DFT results

r²SCAN+D3(BJ) gives a neutral S vacancy (V_S) (site 1 of 3) in monoclinic ordered InGaS₂.₅Se₀.₅ in No. 5 (30-atom cell, chemical potentials of the pure elements) a formation energy E_f of 1.6 eV.